First-principles data

B3LYP-D4/C-PCM gives the second transition state in the aqueous oxidation of the Al-P bond of AlCl2(H2O)-PH2 (a cluster model of AlP) by Br2 (3 further explicit waters, etchant at 1 mol/L, multistep oxidation; at this point: Al-P breaks) an Al–P distance to the leaving group of 3.471 Å and an imaginary frequency magnitude of 174 cm-1.